A film with its surfaces parallel to the (100) planes of Bi2CaF8 (around 8 Å in thickness, indices relative to the ordered structure's axes, outermost F exchanged for Cl) was studied in HSE06, where its electron affinity χ equals 4.4 eV.
Pt2NiCuAl6 (Cm) was studied in HSE06, where its calculated bandgap equals 0.0 eV.
Within r2SCAN, NiLa2Sb(010) surface (Pnma, #62) (9.0-Å-thick slab) is found to have an average DOS within approximately ±0.2 eV of the Fermi level of 0.855 states/eV per atom.
AgAuSc(110) surface (I4mm, #107) (7.4-Å-thick slab) was studied in r2SCAN, where its ⟨dNN⟩ equals 2.837 Å, its distance between the top and bottom atomic planes of the slab equals 5.024 Å and its smallest interatomic separation equals 2.809 Å.